GaN, B_Ga-Li_Ga pair, charge -1, C1 symmetry, local vibrational mode: the 3rd highest of 9, mostly of atoms other than the defect's B and Li, in a phonon gap by r²SCAN (remark: its lab check passed, but had no case like this) -> isotope shift of the harmonic wavenumber (⁶Li in place of ⁷Li at the defect's Li) 1.1 cm-1